First-principles data

CaZn2P2 (#164) | DD-r2SCANH with spin-orbit coupling | minimum direct energy gap less the fundamental gap with the dielectric-dependent hybrid DD-r²SCANH 0.37 eV
GaTeCl (#58) | DD-r2SCANH with spin-orbit coupling | minimum direct energy gap less the fundamental gap with the dielectric-dependent hybrid DD-r²SCANH 0.08 eV
InTeI (#14) | DD-r2SCANH with spin-orbit coupling | minimum direct energy gap less the fundamental gap with the dielectric-dependent hybrid DD-r²SCANH 0.00 eV
Mg2TiO4 (Imma) | DD-r2SCANH | minimum direct energy gap less the fundamental gap with the dielectric-dependent hybrid DD-r²SCANH 0.01 eV
scandium oxyiodide (#59) | DD-r2SCANH with spin-orbit coupling | minimum direct energy gap less the fundamental gap with the dielectric-dependent hybrid DD-r²SCANH 0.00 eV
potassium tribromide (#60) | DD-r2SCANH with spin-orbit coupling | minimum direct energy gap less the fundamental gap with the dielectric-dependent hybrid DD-r²SCANH 0.12 eV
CaAgVO4 (Cmcm) | DD-r2SCANH with spin-orbit coupling | minimum direct energy gap less the fundamental gap with the dielectric-dependent hybrid DD-r²SCANH 0.29 eV
YAgS2 (#109) | DD-r2SCANH with spin-orbit coupling | minimum direct energy gap less the fundamental gap with the dielectric-dependent hybrid DD-r²SCANH 1.38 eV
CsKHfCl6 (F-43m) | DD-r2SCANH with spin-orbit coupling | minimum direct energy gap less the fundamental gap with the dielectric-dependent hybrid DD-r²SCANH 0.00 eV
TlAl3(BO3)4 (R32) | DD-r2SCANH with spin-orbit coupling | minimum direct energy gap less the fundamental gap with the dielectric-dependent hybrid DD-r²SCANH 0.19 eV
TiPN3 (Pmc21) | DD-r2SCANH | minimum direct energy gap less the fundamental gap with the dielectric-dependent hybrid DD-r²SCANH 0.55 eV
CsSn2Cl5 (#140) | DD-r2SCANH with spin-orbit coupling | minimum direct energy gap less the fundamental gap with the dielectric-dependent hybrid DD-r²SCANH 0.10 eV
CaMgZr2N4 (#160) | DD-r2SCANH with spin-orbit coupling | minimum direct energy gap less the fundamental gap with the dielectric-dependent hybrid DD-r²SCANH 0.60 eV
Hg2GeSe2S2 (P21) | DD-r2SCANH with spin-orbit coupling | minimum direct energy gap less the fundamental gap with the dielectric-dependent hybrid DD-r²SCANH 0.00 eV
Sr4H4I3Br (#156) | DD-r2SCANH with spin-orbit coupling | minimum direct energy gap less the fundamental gap with the dielectric-dependent hybrid DD-r²SCANH 0.62 eV
AsTeI (#156) | DD-r2SCANH with spin-orbit coupling | minimum direct energy gap less the fundamental gap with the dielectric-dependent hybrid DD-r²SCANH 0.07 eV
Sr2GaNbO6 (#139) | DD-r2SCANH with spin-orbit coupling | minimum direct energy gap less the fundamental gap with the dielectric-dependent hybrid DD-r²SCANH 0.14 eV
AgScSe2 (#156) | DD-r2SCANH with spin-orbit coupling | minimum direct energy gap less the fundamental gap with the dielectric-dependent hybrid DD-r²SCANH 0.41 eV
AgAlTe2 (P-4m2) | DD-r2SCANH with spin-orbit coupling | minimum direct energy gap less the fundamental gap with the dielectric-dependent hybrid DD-r²SCANH 0.00 eV
BaScO2(OH) (#6) | DD-r2SCANH with spin-orbit coupling | minimum direct energy gap less the fundamental gap with the dielectric-dependent hybrid DD-r²SCANH 0.35 eV
wurtzite-derived zinc titanium nitride | DD-r2SCANH with spin-orbit coupling | minimum direct energy gap less the fundamental gap with the dielectric-dependent hybrid DD-r²SCANH 0.42 eV
thallous hydroxide (#4) | DD-r2SCANH with spin-orbit coupling | minimum direct energy gap less the fundamental gap with the dielectric-dependent hybrid DD-r²SCANH 1.07 eV
arsenic dioxide (#62) | DD-r2SCANH with spin-orbit coupling | minimum direct energy gap less the fundamental gap with the dielectric-dependent hybrid DD-r²SCANH 0.25 eV
K3Cu3As2 (R-3m) | DD-r2SCANH with spin-orbit coupling | minimum direct energy gap less the fundamental gap with the dielectric-dependent hybrid DD-r²SCANH 0.00 eV